Within optB88-vdW//r2SCAN+rVV10, the reaction Mo(CO)6 → Mo(CO)5* + CO* at a full inhibitor layer of trimethoxy(phenyl)silane (bound by SiPh(OMe)3 → SiC8H11O2* + CH3O*; 1.1 per nm²), less one molecule per cell, on bare TiN(100) surface (1.78 nm² cell) (remark: not checked against measurements; its electronic state is in doubt) is found to have a reaction energy (from the separated reactants to the adsorbed products) of -2.55 eV.
Within optB88-vdW//r2SCAN+rVV10, the reaction LaCp3 → C15H14La* + H* (by C-H scission; LaCp3 = tris(cyclopentadienyl)lanthanum) at a full inhibitor layer of (dimethylamino)trimethylsilane (bound by SiMe3(NMe2) → SiC5H14N* + ½ H2; 2.0 per nm²), less one molecule per cell, on clean W(110) surface (1.48 nm² cell) (remark: not checked against measurements) is found to have a reaction energy (from the separated reactants to the adsorbed products) of -2.79 eV.